Relaxed structures from a DFT study of Au on Si's site in GeSi3 (P-4m2)

They can include metastable forms and reference structures, such as a clean host or a free molecule. Learned potentials proposed many of the starting structures, and made any amorphous part.

A periodic cell (AuGe12Si35, charge -2, net moment 1 μB), relaxed in HSE06:
48
Lattice="-3.8855 -7.7711 -5.4926 3.8855 -7.7711 5.4926 -7.7711 3.8855 5.4926" pbc="T T T"
Si -5.902 -5.833 -2.736
Si -1.941 -11.624 -1.453
Si -5.866 -7.745 -1.4
Si -1.885 -7.728 -1.397
Si -5.882 -3.914 -1.4
Si -1.893 -3.889 -1.386
Ge -3.874 -7.758 -0.042
Ge 0.02 -7.806 0.031
Ge -3.883 -3.869 -0.045
Ge -7.79 -3.835 0.029
Ge 0.016 -3.832 0.034
Si -0.013 -9.8 1.36
Si -3.883 -9.704 1.366
Si -7.767 -5.81 1.391
Si -3.866 -5.81 1.359
Si 0.008 -5.824 1.389
Si -3.836 -1.946 1.385
Si 0.04 -1.839 1.362
Au 0.005 -13.592 1.544
Si -7.744 -1.916 1.462
Si 1.907 -9.761 2.717
Si -5.816 -9.712 2.73
Si -1.948 -9.742 2.734
Si -9.706 -5.772 2.74
Si -5.8 -5.807 2.711
Si -1.938 -5.827 2.738
Si -5.771 -1.928 2.734
Si -1.896 -1.908 2.729
Si 1.924 -5.837 2.752
Si -9.65 -1.915 2.781
Si 1.942 -7.815 4.039
Si -5.824 -11.672 4.055
Si -1.935 -7.786 4.077
Si -5.828 -7.746 4.05
Si -5.821 -3.879 4.079
Si -1.921 -3.867 4.068
Si -5.824 0.012 4.09
Ge -7.778 -11.579 5.401
Ge -7.78 -7.832 5.405
Ge -3.89 -7.789 5.484
Ge 0.022 -7.776 5.478
Ge -3.875 -3.887 5.482
Ge 0.019 -3.898 5.485
Ge -3.89 -0.016 5.521
Si -3.919 -5.841 6.874
Si -0.03 -5.846 6.898
Si -3.901 -1.959 6.907
Si -1.97 -5.839 8.197

A periodic cell (AuGe12Si35, charge +3), relaxed in HSE06:
48
Lattice="-3.8855 -7.7711 -5.4926 3.8855 -7.7711 5.4926 -7.7711 3.8855 5.4926" pbc="T T T"
Si -5.914 -5.828 -2.655
Si -1.974 -11.661 -1.395
Si -5.798 -7.807 -1.382
Si -1.984 -7.824 -1.379
Si -5.786 -3.85 -1.382
Si -1.991 -3.848 -1.381
Ge -3.902 -11.628 0.007
Ge -3.892 -7.766 0.04
Ge -7.759 -3.919 0.003
Ge -3.889 -3.889 0.047
Au -0.013 -13.595 1.381
Si -3.89 -9.71 1.419
Si -7.75 -5.846 1.402
Si -3.879 -5.832 1.427
Si -0.012 -5.833 1.438
Si -7.766 -1.944 1.366
Si -3.907 -1.938 1.42
Si -0.007 -9.672 1.498
Si -0.019 -1.983 1.465
Si -5.842 -9.704 2.739
Si -9.695 -5.83 2.725
Si -1.969 -9.688 2.776
Si -5.828 -5.815 2.752
Si -1.947 -5.822 2.767
Si -9.64 -1.955 2.813
Si -1.975 -1.958 2.763
Si -5.837 -1.946 2.771
Si -5.784 -11.639 4.077
Si -5.784 -7.776 4.092
Si -1.948 -7.751 4.112
Si 1.906 -7.739 4.105
Si -5.822 -3.891 4.098
Si -1.953 -3.888 4.105
Si -5.817 0.004 4.086
Ge -7.763 -7.579 5.408
Ge -7.756 3.718 5.406
Ge -3.876 -7.757 5.511
Ge -0.018 -7.79 5.509
Ge -7.77 -3.869 5.462
Ge -3.886 -3.884 5.499
Ge -7.768 -0.033 5.453
Ge -3.888 0.001 5.494
Si -3.87 -5.816 6.894
Si 0.009 -5.817 6.852
Si -3.881 -1.948 6.884
Si -5.791 -5.823 8.246
Si -1.933 -5.839 8.244
Si -5.813 -1.932 8.225

A periodic cell (AuGe12Si35, charge -3), relaxed in HSE06:
48
Lattice="-3.8855 -7.7711 -5.4926 3.8855 -7.7711 5.4926 -7.7711 3.8855 5.4926" pbc="T T T"
Si -5.883 -5.842 -2.741
Si -1.91 -11.622 -1.435
Si -5.867 -7.756 -1.417
Si -1.888 -7.728 -1.416
Si -5.887 -3.918 -1.413
Si -1.882 -3.901 -1.397
Ge -3.877 -7.772 -0.05
Ge -3.878 -3.885 -0.056
Ge -0.014 -11.729 -0.017
Ge 0.012 -7.81 0.03
Ge -7.797 -3.852 0.025
Ge 0.024 -3.902 0.041
Si -0.009 -9.782 1.32
Si 0.05 -1.93 1.324
Si -3.899 -9.715 1.372
Si 0.012 -5.861 1.404
Si -7.763 -5.825 1.392
Si -3.869 -5.822 1.356
Si -3.841 -1.964 1.378
Au -0.009 -13.665 1.516
Si -7.772 -1.933 1.464
Si 1.896 -9.766 2.699
Si -5.833 -9.719 2.75
Si -1.941 -9.743 2.714
Si -9.715 -5.79 2.727
Si -5.796 -5.82 2.72
Si -1.943 -5.841 2.742
Si -5.781 -1.936 2.723
Si -1.886 -1.926 2.708
Si 1.923 -5.851 2.78
Si -9.695 -1.915 2.772
Si 1.96 -7.846 4.042
Si -5.852 -11.692 4.072
Si -1.941 -7.802 4.081
Si -5.863 -7.745 4.072
Si -5.825 -3.881 4.079
Si -1.92 -3.874 4.068
Si -5.821 -0.005 4.085
Ge -3.903 -7.803 5.482
Ge 0.031 -7.791 5.471
Ge -3.876 -3.898 5.484
Ge 0.028 -3.911 5.484
Ge -3.887 -0.033 5.518
Si -3.914 -5.857 6.875
Si -0.016 -5.864 6.896
Si -3.914 -1.97 6.914
Si -1.958 -5.841 8.196
Ge -3.908 -3.9 10.938

A periodic cell (AuGe12Si35, charge -1, net moment 2 μB), relaxed in HSE06:
48
Lattice="-3.8855 -7.7711 -5.4926 3.8855 -7.7711 5.4926 -7.7711 3.8855 5.4926" pbc="T T T"
Si -5.962 -5.836 -2.793
Si -1.941 -11.648 -1.4
Si -5.855 -7.753 -1.433
Si -1.902 -7.744 -1.414
Si -5.859 -3.916 -1.435
Si -1.908 -3.905 -1.409
Ge -7.764 -7.778 0.016
Ge -3.883 -7.758 -0.046
Ge -7.762 -3.875 0.015
Ge -3.885 -3.898 -0.046
Si -3.902 -9.703 1.366
Si -0.016 -9.725 1.412
Si -7.754 -5.828 1.404
Si -3.879 -5.828 1.374
Si 0.012 -5.83 1.406
Si -3.842 -1.956 1.366
Si -7.674 -1.936 1.417
Si 0.037 -1.928 1.405
Au 0.01 -13.599 1.576
Si -5.829 -9.711 2.744
Si -1.972 -9.723 2.734
Si -5.805 -5.826 2.744
Si -1.942 -5.83 2.734
Si -9.577 -1.933 2.723
Si -5.75 -1.943 2.742
Si -1.919 -1.935 2.728
Si 1.915 -9.733 2.755
Si -9.69 -5.808 2.755
Si 1.94 -5.83 2.761
Si -5.827 -11.654 4.095
Si -5.827 -7.77 4.094
Si -1.953 -7.777 4.075
Si 1.937 -7.783 4.091
Si -5.813 -3.885 4.09
Si -1.945 -3.88 4.071
Si -5.815 -0.004 4.092
Ge -7.778 -7.752 5.48
Ge -3.881 -7.776 5.502
Ge -0.013 -7.772 5.483
Ge -7.758 -3.895 5.503
Ge -3.88 -3.89 5.501
Ge -0.013 -3.892 5.486
Ge -7.755 0.009 5.503
Si -3.925 -5.834 6.9
Si -0.101 -5.834 6.887
Si -3.896 -1.95 6.901
Si -2.001 -5.831 8.244
Ge -3.892 -3.893 10.967

A periodic cell (AuGe12Si35, charge -1), relaxed in HSE06:
48
Lattice="-3.8855 -7.7711 -5.4926 3.8855 -7.7711 5.4926 -7.7711 3.8855 5.4926" pbc="T T T"
Si -1.933 -9.662 -2.732
Si -5.914 -5.827 -2.722
Si -1.97 -11.65 -1.456
Si -5.869 -7.743 -1.38
Si -1.893 -7.745 -1.377
Si -5.881 -3.911 -1.375
Si -1.914 -3.89 -1.371
Ge -7.78 -7.781 0.035
Ge -3.878 -7.757 -0.03
Ge 0.017 -7.838 0.028
Ge -3.892 -3.875 -0.017
Ge -7.787 -3.847 0.045
Ge 0.003 -3.815 0.026
Si -0.014 -9.851 1.407
Si -3.87 -9.711 1.356
Si -7.776 -5.818 1.408
Si -3.875 -5.821 1.383
Si -0.002 -5.831 1.387
Si -3.848 -1.945 1.404
Si 0.024 -1.799 1.41
Si -7.731 -1.922 1.463
Au 0.013 -13.604 1.564
Si -1.958 -9.753 2.75
Si 1.923 -9.764 2.737
Si -5.803 -9.718 2.703
Si -5.813 -5.816 2.725
Si -1.938 -5.834 2.742
Si 1.918 -5.838 2.724
Si -9.623 -1.93 2.793
Si -5.78 -1.935 2.755
Si -1.917 -1.903 2.753
Si -5.795 -11.66 4.043
Si -5.808 -7.777 4.046
Si 1.916 -7.792 4.044
Si -1.934 -7.79 4.082
Si -5.82 -3.893 4.091
Si -1.924 -3.876 4.073
Si -5.827 0.012 4.102
Ge -7.764 -11.553 5.352
Ge -7.782 -7.876 5.364
Ge -3.884 -7.795 5.493
Ge 0.008 -7.778 5.495
Ge -3.875 -3.891 5.485
Ge 0.008 -3.908 5.49
Si -3.917 -5.842 6.879
Si -0.037 -5.844 6.91
Si -3.896 -1.962 6.901
Si -1.978 -5.847 8.206

A periodic cell (AuGe12Si35, charge +2, net moment 1 μB), relaxed in DD-RSH-CAM:
48
Lattice="-3.8855 -7.7711 -5.4926 3.8855 -7.7711 5.4926 -7.7711 3.8855 5.4926" pbc="T T T"
Si -5.969 -5.83 -2.75
Si -1.957 -11.667 -1.395
Si -5.808 -7.786 -1.431
Si -1.943 -7.797 -1.408
Si -5.797 -3.878 -1.43
Si -1.951 -3.881 -1.411
Ge -7.755 -7.771 -0.009
Ge -3.882 -7.758 -0.011
Ge -7.734 -3.914 -0.005
Ge -3.879 -3.905 -0.005
Si -3.889 -9.703 1.39
Si -7.735 -5.848 1.402
Si -3.874 -5.838 1.407
Si 0.007 -5.835 1.433
Si -3.858 -1.951 1.384
Si -7.666 -1.947 1.375
Au 0.008 -13.596 1.482
Si -0.007 -9.683 1.488
Si 0.019 -1.977 1.459
Si -5.826 -9.706 2.734
Si -9.669 -5.829 2.737
Si -1.938 -5.824 2.746
Si -9.554 -1.958 2.736
Si -1.943 -1.956 2.74
Si -1.974 -9.694 2.754
Si -5.81 -5.824 2.751
Si -5.765 -1.954 2.751
Si -5.784 -11.634 4.086
Si -5.785 -7.785 4.095
Si -1.945 -7.756 4.086
Si 1.923 -7.743 4.108
Si -5.799 -3.894 4.087
Si -1.946 -3.887 4.081
Si -5.802 -0.005 4.073
Ge -7.759 -7.632 5.438
Ge -7.749 3.771 5.437
Ge -3.862 -7.761 5.51
Ge -0.018 -7.778 5.496
Ge -7.752 -3.878 5.46
Ge -3.872 -3.888 5.5
Ge -0.018 -3.868 5.488
Ge -7.749 -0.028 5.452
Si -3.899 -5.82 6.904
Si -0.079 -5.815 6.867
Si -3.872 -1.946 6.887
Si -5.802 -1.936 8.228
Si -5.811 -5.827 8.258
Si -1.983 -5.834 8.253

A periodic cell (AuGe12Si35, charge +1, net moment 2 μB), relaxed in DD-RSH-CAM:
48
Lattice="-3.8855 -7.7711 -5.4926 3.8855 -7.7711 5.4926 -7.7711 3.8855 5.4926" pbc="T T T"
Si -5.92 -5.83 -2.687
Si -1.973 -11.658 -1.439
Si -5.832 -7.783 -1.385
Si -1.938 -7.79 -1.385
Si -5.831 -3.874 -1.385
Si -1.949 -3.864 -1.383
Ge -3.883 -7.765 0.004
Ge -7.771 -3.886 0.017
Ge -3.887 -3.882 0.011
Si -0.008 -9.757 1.446
Si -3.878 -9.715 1.388
Si -7.761 -5.833 1.405
Si -3.876 -5.828 1.404
Si -0.008 -5.832 1.411
Si -7.742 -1.935 1.41
Si -3.878 -1.941 1.41
Si 0.002 -1.898 1.437
Au 0 -13.6 1.47
Si -5.821 -9.714 2.716
Si -9.697 -5.805 2.736
Si -5.817 -5.814 2.733
Si -1.959 -9.719 2.755
Si -1.942 -5.829 2.751
Si -9.622 -1.942 2.802
Si -5.808 -1.942 2.757
Si -1.946 -1.934 2.753
Si -5.787 -11.652 4.051
Si -5.789 -7.776 4.054
Si -1.939 -7.773 4.086
Si 1.905 -7.77 4.06
Si -5.816 -3.891 4.084
Si -1.936 -3.884 4.079
Si -5.82 0.005 4.083
Ge -7.767 -7.717 5.373
Ge -3.877 -7.776 5.495
Ge -0.005 -7.781 5.498
Ge -7.757 -3.906 5.485
Ge -3.877 -3.888 5.487
Ge -0.002 -3.885 5.489
Ge -7.763 0.018 5.481
Ge -3.892 -0.004 5.505
Si -3.89 -5.83 6.884
Si -0.02 -5.829 6.884
Si -3.887 -1.955 6.891
Si -5.818 -5.85 8.228
Si -1.956 -5.844 8.222
Si -5.832 -1.944 8.214
Ge -3.878 -3.934 10.86

A periodic cell (AuGe12Si35, net moment 1 μB), relaxed in DD-RSH-CAM:
48
Lattice="-3.8855 -7.7711 -5.4926 3.8855 -7.7711 5.4926 -7.7711 3.8855 5.4926" pbc="T T T"
Si -5.972 -5.828 -2.801
Si -1.967 -11.65 -1.432
Si -5.848 -7.747 -1.436
Si -1.895 -7.749 -1.404
Si -5.849 -3.905 -1.436
Si -1.913 -3.9 -1.406
Ge -7.763 -7.769 0.006
Ge -3.879 -7.746 -0.05
Ge -7.754 -3.873 0.012
Ge -3.885 -3.893 -0.042
Si -0.019 -9.769 1.442
Si -3.891 -9.698 1.353
Si -7.752 -5.826 1.402
Si -3.88 -5.826 1.381
Si 0.004 -5.826 1.402
Si -7.654 -1.93 1.42
Si -3.838 -1.947 1.37
Si 0.034 -1.873 1.433
Au 0.026 -13.594 1.58
Si -5.817 -9.705 2.713
Si -1.979 -9.719 2.736
Si -5.809 -5.82 2.736
Si -1.942 -5.824 2.73
Si -9.55 -1.942 2.728
Si -5.742 -1.941 2.742
Si -1.925 -1.923 2.73
Si 1.927 -9.74 2.754
Si -9.677 -5.79 2.752
Si -5.801 -11.635 4.069
Si -5.807 -7.78 4.073
Si -1.95 -7.769 4.066
Si 1.914 -7.763 4.067
Si -5.808 -3.888 4.08
Si -1.945 -3.875 4.059
Si -5.813 0.006 4.081
Ge -7.786 -7.776 5.416
Ge -3.874 -7.775 5.498
Ge -0.018 -7.765 5.484
Ge -7.747 -3.915 5.496
Ge -3.876 -3.886 5.489
Ge -0.019 -3.886 5.476
Ge -7.753 0.036 5.488
Si -3.927 -5.827 6.892
Si -0.111 -5.821 6.887
Si -3.888 -1.947 6.89
Si -2.012 -5.83 8.236
Si -5.831 -1.936 8.219
Ge -3.886 -3.86 10.901

A periodic cell (AuGe12Si35, charge -2, net moment 1 μB), relaxed in DD-RSH-CAM:
48
Lattice="-3.8855 -7.7711 -5.4926 3.8855 -7.7711 5.4926 -7.7711 3.8855 5.4926" pbc="T T T"
Si -5.908 -5.834 -2.733
Si -1.941 -11.623 -1.46
Si -5.868 -7.747 -1.404
Si -1.882 -7.728 -1.401
Si -5.884 -3.913 -1.403
Si -1.891 -3.887 -1.387
Ge -3.865 -11.67 -0.008
Ge -3.874 -7.758 -0.044
Ge 0.022 -7.806 0.033
Ge -3.883 -3.868 -0.046
Ge -7.791 -3.833 0.032
Ge 0.019 -3.832 0.037
Si -0.015 -9.8 1.364
Si -3.884 -9.703 1.37
Si -7.766 -5.811 1.396
Si -3.866 -5.809 1.362
Si 0.006 -5.824 1.397
Si -3.833 -1.946 1.39
Si 0.043 -1.838 1.367
Au 0.004 -13.592 1.543
Si -7.744 -1.914 1.47
Si 1.905 -9.763 2.715
Si -5.816 -9.712 2.73
Si -1.949 -9.742 2.735
Si -9.704 -5.77 2.741
Si -5.798 -5.806 2.711
Si -1.94 -5.828 2.739
Si -5.769 -1.927 2.734
Si -1.892 -1.909 2.728
Si 1.922 -5.838 2.754
Si -9.649 -1.912 2.785
Si -5.822 -11.674 4.049
Si 1.941 -7.819 4.032
Si -5.827 -7.745 4.044
Si -1.935 -7.787 4.073
Si -5.82 -3.878 4.073
Si -1.921 -3.867 4.063
Si -5.823 0.012 4.084
Ge -7.779 -7.827 5.4
Ge -3.891 -7.79 5.485
Ge 0.023 -7.777 5.477
Ge -3.875 -3.886 5.482
Ge -3.891 -0.017 5.522
Si -3.921 -5.84 6.879
Si -0.032 -5.847 6.901
Si -3.903 -1.961 6.914
Si -1.972 -5.84 8.195
Ge -3.893 -3.813 10.889

A periodic cell (AuGe12Si35, charge +3), relaxed in DD-RSH-CAM:
48
Lattice="-3.8855 -7.7711 -5.4926 3.8855 -7.7711 5.4926 -7.7711 3.8855 5.4926" pbc="T T T"
Si -5.919 -5.828 -2.654
Si -1.973 -11.659 -1.402
Si -5.798 -7.806 -1.387
Si -1.982 -7.826 -1.384
Si -5.787 -3.85 -1.387
Si -1.99 -3.849 -1.387
Ge -3.902 -11.628 0.006
Ge -3.891 -7.766 0.04
Ge -7.759 -3.918 0.003
Ge -3.888 -3.888 0.046
Au -0.013 -13.594 1.389
Si -3.89 -9.711 1.424
Si -7.749 -5.846 1.407
Si -3.878 -5.831 1.432
Si -0.013 -5.833 1.442
Si -7.765 -1.945 1.373
Si -3.906 -1.938 1.425
Si -0.007 -9.675 1.503
Si -0.02 -1.98 1.466
Si -5.842 -9.704 2.74
Si -9.697 -5.83 2.722
Si -1.97 -9.688 2.775
Si -5.827 -5.815 2.752
Si -1.947 -5.821 2.767
Si -9.635 -1.957 2.816
Si -1.974 -1.957 2.763
Si -5.835 -1.946 2.773
Si -5.785 -11.639 4.071
Si -5.786 -7.776 4.088
Si -1.948 -7.751 4.107
Si 1.907 -7.739 4.099
Si -5.823 -3.891 4.093
Si -1.953 -3.887 4.1
Si -5.817 0.005 4.081
Ge -7.764 -7.58 5.408
Ge -7.755 3.721 5.404
Ge -3.876 -7.758 5.511
Ge -0.017 -7.791 5.507
Ge -7.769 -3.872 5.464
Ge -3.886 -3.884 5.499
Ge -7.768 -0.033 5.453
Ge -3.888 0 5.494
Si -3.871 -5.817 6.899
Si 0.007 -5.817 6.856
Si -3.881 -1.948 6.891
Si -5.792 -5.823 8.246
Si -1.934 -5.839 8.243
Si -5.814 -1.931 8.226

A periodic cell (AuGe12Si35, charge -3), relaxed in DD-RSH-CAM:
48
Lattice="-3.8855 -7.7711 -5.4926 3.8855 -7.7711 5.4926 -7.7711 3.8855 5.4926" pbc="T T T"
Si -5.904 -5.827 -2.736
Si -1.919 -5.786 -2.715
Si -1.906 -11.615 -1.444
Si -5.864 -7.74 -1.423
Si -1.888 -7.717 -1.421
Si -5.897 -3.902 -1.413
Si -1.876 -3.885 -1.393
Ge -3.875 -7.774 -0.051
Ge -3.881 -3.883 -0.059
Ge -0.013 -11.782 -0.016
Ge 0.013 -7.841 0.024
Ge 0.031 -3.926 0.047
Ge -7.803 -3.847 0.033
Si -0.013 -9.818 1.322
Si 0.057 -1.944 1.327
Si -3.894 -9.716 1.376
Si 0.005 -5.893 1.413
Si -7.764 -5.824 1.396
Si -3.869 -5.822 1.355
Si -3.83 -1.967 1.387
Au -0.019 -13.728 1.536
Si -7.767 -1.93 1.479
Si 1.891 -9.761 2.698
Si -5.829 -9.703 2.75
Si -1.938 -9.732 2.719
Si -9.713 -5.777 2.73
Si -5.795 -5.807 2.719
Si -1.948 -5.831 2.743
Si -5.772 -1.918 2.725
Si -1.873 -1.91 2.709
Si 1.918 -5.844 2.78
Si 1.954 -7.839 4.028
Si -5.844 -11.681 4.057
Si -1.938 -7.787 4.077
Si -5.862 -7.734 4.07
Si -5.825 -3.869 4.067
Si -1.926 -3.86 4.058
Si -5.816 0.012 4.082
Ge -3.9 -7.806 5.486
Ge 0.034 -7.798 5.474
Ge -3.881 -3.9 5.482
Ge 0.027 -3.907 5.474
Ge -3.882 -0.038 5.524
Si -3.921 -5.855 6.879
Si -0.027 -5.861 6.892
Si -3.915 -1.977 6.924
Si -1.965 -5.831 8.19
Ge -3.906 -3.934 10.913

A periodic cell (AuGe12Si35, charge -1, net moment 2 μB), relaxed in DD-RSH-CAM:
48
Lattice="-3.8855 -7.7711 -5.4926 3.8855 -7.7711 5.4926 -7.7711 3.8855 5.4926" pbc="T T T"
Si -5.97 -5.837 -2.791
Si -1.939 -11.646 -1.406
Si -5.857 -7.754 -1.438
Si -1.901 -7.742 -1.418
Si -5.861 -3.916 -1.439
Si -1.906 -3.905 -1.412
Ge -7.765 -7.779 0.017
Ge -3.883 -7.758 -0.048
Ge -7.762 -3.874 0.017
Ge -3.885 -3.897 -0.048
Si -3.903 -9.703 1.37
Si -0.019 -9.725 1.416
Si -7.753 -5.828 1.409
Si -3.879 -5.827 1.377
Si 0.011 -5.83 1.414
Si -3.838 -1.957 1.369
Si -7.67 -1.935 1.425
Si 0.041 -1.927 1.408
Au 0.007 -13.599 1.578
Si -5.829 -9.711 2.744
Si -1.974 -9.723 2.735
Si -5.804 -5.825 2.744
Si -1.943 -5.83 2.736
Si -9.575 -1.932 2.724
Si -5.745 -1.944 2.741
Si -1.915 -1.935 2.726
Si 1.911 -9.735 2.754
Si -9.688 -5.806 2.755
Si 1.94 -5.831 2.763
Si -5.827 -11.654 4.09
Si -5.827 -7.769 4.088
Si -1.953 -7.778 4.071
Si 1.938 -7.785 4.085
Si -5.812 -3.885 4.085
Si -1.944 -3.88 4.066
Si -5.815 -0.004 4.086
Ge -7.776 -7.75 5.478
Ge -3.881 -7.776 5.503
Ge -0.011 -7.773 5.483
Ge -7.757 -3.894 5.504
Ge -3.879 -3.89 5.501
Ge -0.012 -3.892 5.485
Ge -7.753 0.008 5.505
Si -3.93 -5.834 6.905
Si -0.106 -5.835 6.891
Si -3.897 -1.951 6.908
Si -2.005 -5.831 8.243
Ge -3.891 -3.894 10.964

A periodic cell (AuGe12Si35, charge -1), relaxed in DD-RSH-CAM:
48
Lattice="-3.8855 -7.7711 -5.4926 3.8855 -7.7711 5.4926 -7.7711 3.8855 5.4926" pbc="T T T"
Si -5.913 -5.829 -2.72
Si -1.969 -11.648 -1.464
Si -5.872 -7.743 -1.383
Si -1.883 -7.743 -1.38
Si -5.883 -3.913 -1.373
Si -1.906 -3.888 -1.368
Ge -7.778 -7.779 0.038
Ge -3.875 -7.757 -0.041
Ge 0.019 -7.845 0.037
Ge -7.79 -3.851 0.046
Ge -3.888 -3.876 -0.02
Ge 0.006 -3.807 0.035
Si -0.01 -9.859 1.422
Si -3.876 -9.709 1.353
Si -7.767 -5.819 1.418
Si -3.88 -5.824 1.379
Si -0.01 -5.831 1.394
Si -3.857 -1.946 1.408
Si 0.028 -1.788 1.422
Si -7.736 -1.924 1.467
Au 0.014 -13.602 1.562
Si -1.966 -9.76 2.744
Si 1.936 -9.768 2.736
Si -5.807 -9.718 2.696
Si -5.806 -5.815 2.732
Si -1.948 -5.841 2.743
Si 1.913 -5.837 2.724
Si -1.922 -1.902 2.75
Si -9.696 -5.773 2.764
Si -9.623 -1.926 2.798
Si -5.788 -1.932 2.758
Si -5.795 -11.657 4.038
Si -5.81 -7.78 4.041
Si 1.908 -7.794 4.034
Si -1.934 -7.799 4.076
Si -5.821 -3.89 4.091
Si -1.919 -3.878 4.063
Si -5.826 0.016 4.103
Ge -7.782 -7.869 5.357
Ge -3.886 -7.798 5.49
Ge 0.006 -7.778 5.496
Ge -3.869 -3.887 5.483
Ge 0.01 -3.909 5.489
Si -3.908 -5.841 6.878
Si -0.034 -5.844 6.914
Si -3.904 -1.96 6.907
Si -1.972 -5.846 8.207
Ge -3.884 -3.785 10.833
